With r2SCAN+rVV10, we obtain for BaRhBi in C2/m a mean imaginary part of the interband dielectric function from 800 to 2500 nm of 21. With r2SCAN meta-GGA, we obtain for Y4AlGe3 in Pmm2 a mean imaginary part of the interband dielectric function from 800 to 2500 nm of 19. Calculations on La2ScAlO in P4/mmm with r2SCAN meta-GGA yield a mean imaginary part of the interband dielectric function from 800 to 2500 nm of 32. With r2SCAN meta-GGA, we obtain for Ca2Ni6P5 in I4/mmm a mean imaginary part of the interband dielectric function from 800 to 2500 nm of 27. Calculations on Ca2Ag6P5 in I4/mmm with r2SCAN meta-GGA yield a mean imaginary part of the interband dielectric function from 800 to 2500 nm of 12. With r2SCAN meta-GGA, we obtain for AcAg2Ge2 in I4/mmm a mean imaginary part of the interband dielectric function from 800 to 2500 nm of 25. With r2SCAN meta-GGA, we obtain for Ca2Mg2In2N in I41/amd a mean imaginary part of the interband dielectric function from 800 to 2500 nm of 12. With r2SCAN meta-GGA, we obtain for Sc2MgAu4Sn in R-3m a mean imaginary part of the interband dielectric function from 800 to 2500 nm of 44. With r2SCAN meta-GGA, we obtain for ErCuAs2 in P4/nmm a mean imaginary part of the interband dielectric function from 800 to 2500 nm of 15. With r2SCAN meta-GGA, we obtain for UCoAl in P-62m a mean imaginary part of the interband dielectric function from 800 to 2500 nm of 41. With r2SCAN meta-GGA, we obtain for Lu2Ru3Si5 in P4/mnc a mean imaginary part of the interband dielectric function from 800 to 2500 nm of 21. With r2SCAN meta-GGA, we obtain for ScZrSi in P4/nmm a mean imaginary part of the interband dielectric function from 800 to 2500 nm of 28. Calculations on Y5Si2Sb2 in Cmce with r2SCAN+rVV10 yield a mean imaginary part of the interband dielectric function from 800 to 2500 nm of 16. With r2SCAN meta-GGA, we obtain for CeAm2O6 in P-3m1 a mean imaginary part of the interband dielectric function from 800 to 2500 nm of 5.6. With r2SCAN meta-GGA, we obtain for Ca3Au2Si4 in C2/m a mean imaginary part of the interband dielectric function from 800 to 2500 nm of 16. Calculations on Y2Mo2Ge2C in C2/m with r2SCAN meta-GGA yield a mean imaginary part of the interband dielectric function from 800 to 2500 nm of 26. Calculations on Ta2Nb2In in C2/m with r2SCAN meta-GGA yield a mean imaginary part of the interband dielectric function from 800 to 2500 nm of 50. With r2SCAN meta-GGA, we obtain for Zr2In in C2/m a mean imaginary part of the interband dielectric function from 800 to 2500 nm of 35. Calculations on Ta5NbC4 in C2/m with r2SCAN meta-GGA yield a mean imaginary part of the interband dielectric function from 800 to 2500 nm of 34. With r2SCAN meta-GGA, we obtain for Hf5NbC5 in C2/m a mean imaginary part of the interband dielectric function from 800 to 2500 nm of 22. Calculations on Ti2V3Si4 in P2_1/c with r2SCAN meta-GGA yield a mean imaginary part of the interband dielectric function from 800 to 2500 nm of 40. Calculations on LaCu5Au7 in Imm2 with r2SCAN meta-GGA yield a mean imaginary part of the interband dielectric function from 800 to 2500 nm of 56. With r2SCAN meta-GGA, we obtain for ScNiSn2 in Cmcm a mean imaginary part of the interband dielectric function from 800 to 2500 nm of 30. With r2SCAN meta-GGA, we obtain for Hf3Pt2AuZn3 in P-62m a mean imaginary part of the interband dielectric function from 800 to 2500 nm of 28. With r2SCAN meta-GGA, we obtain for CuSn4 in I4/mmm a mean imaginary part of the interband dielectric function from 800 to 2500 nm of 53. Calculations on Pt12ZnGa3 in P4/mmm with r2SCAN meta-GGA yield a mean imaginary part of the interband dielectric function from 800 to 2500 nm of 27. Calculations on CsCl-type TbTl with r2SCAN meta-GGA yield a mean imaginary part of the interband dielectric function from 800 to 2500 nm of 37. Calculations on TbPdGe2 in Immm with r2SCAN meta-GGA yield a mean imaginary part of the interband dielectric function from 800 to 2500 nm of 28. With r2SCAN meta-GGA, we obtain for Sm5Ge3C in P6_3/mcm a mean imaginary part of the interband dielectric function from 800 to 2500 nm of 22. With r2SCAN meta-GGA, we obtain for ZrIrGa in Pnma a mean imaginary part of the interband dielectric function from 800 to 2500 nm of 39. Calculations on Ru2MnGe in P4/mmm with r2SCAN meta-GGA yield a mean imaginary part of the interband dielectric function from 800 to 2500 nm of 31. Calculations on LaGaGe in P3m1 with r2SCAN meta-GGA yield a mean imaginary part of the interband dielectric function from 800 to 2500 nm of 34.